DFT results

HSE06 hybrid DFT run on ordered Hf0.5Zr0.5O2 (space group No. 7), C-for-O substitution, on the O site with 1 Hf + 2 Zr neighbours at a mean 2.11 Å, net spin 0 μB at charge 0 and 1 μB at charge -1, in a metastable form at charge -1 (remark: one charge is never the lowest (negative U); a lower electronic state was found; such energies were too low in their lab check) finished: optical ionization energy (vertical) for electron detrapping from charge -1 = 3.94 eV